Task: estimate the r²SCAN result for Cu2PtSi (Cmcm).
Answer: net spin moment 0.00 μ_B/atom

Task: estimate the r2SCAN+rVV10 result for LaTa2NbN6 (P21/c).
Answer: net spin moment 0.00 μ_B/atom

Q: What does r2SCAN+rVV10 give for AsSe2 (C2)?
A: The net spin moment is 0.00 μ_B/atom.

Q: What does rev-vdW-DF2 give for Br2CuF12Nb2 (P-1)?
A: The net spin moment is 0.00 μ_B/atom.

Q: What does r2SCAN+rVV10 give for Fe2Nb (P6_222)?
A: The net spin moment is 1.43 μ_B/atom.

Q: What does r²SCAN give for Ge3Ni (P2_1)?
A: The net spin moment is 0.00 μ_B/atom.

Q: What does r2SCAN+rVV10 give for AuO2Sb (Cmcm)?
A: The net spin moment is 0.00 μ_B/atom.

Q: What does r²SCAN give for Al2FeN4Sc (Pc)?
A: The net spin moment is 0.00 μ_B/atom.

Task: estimate the r2SCAN+U+rVV10 result for VO(NO3)2 (P4/ncc) (remark: the magnetic order is undecided).
Answer: net spin moment 0.00 μ_B/atom

Task: estimate the r²SCAN result for BMnV (Cmcm).
Answer: net spin moment 0.00 μ_B/atom

Q: What does r2SCAN+U give for Ni2MoO5 (P1) (remark: the magnetic order is undecided)?
A: The net spin moment is 0.19 μ_B/atom.

Q: What does r²SCAN give for C3Nb2Ti (P-3m1)?
A: The net spin moment is 0.00 μ_B/atom.

Q: What does r2SCAN+rVV10 give for O2PbZr3 (Immm)?
A: The net spin moment is 0.00 μ_B/atom.

Q: What does r²SCAN give for Fe6MoTa2 (P-6m2)?
A: The net spin moment is 1.59 μ_B/atom.

Task: estimate the r²SCAN result for BaIn2O6Ru (R3) (remark: the magnetic order is undecided).
Answer: net spin moment 0.04 μ_B/atom

Task: estimate the r²SCAN result for Au2Fe (I4/mmm).
Answer: net spin moment 0.00 μ_B/atom

Q: What does r²SCAN give for CuFe3Ta2 (P6_3/mmc)?
A: The net spin moment is 0.00 μ_B/atom.

Task: estimate the r²SCAN result for InMgSi (Pnma).
Answer: net spin moment 0.00 μ_B/atom

Q: What does r2SCAN+U give for O9Ta2W2 (C2/m)?
A: The net spin moment is 0.00 μ_B/atom.

Q: What does HSE06 give for CuO3Os (R-3c)?
A: The net spin moment is 0.00 μ_B/atom.

Q: What does r2SCAN+rVV10 give for Ca4PbTe5 (I4/m)?
A: The net spin moment is 0.00 μ_B/atom.

Task: estimate the r²SCAN result for YMn2AlZr2N6 (Cm).
Answer: net spin moment 0.00 μ_B/atom

Q: What does r²SCAN give for Cu3NbO4 (I23)?
A: The net spin moment is 0.00 μ_B/atom.

Q: What does r²SCAN give for CaCd4O5 (I4/m)?
A: The net spin moment is 0.00 μ_B/atom.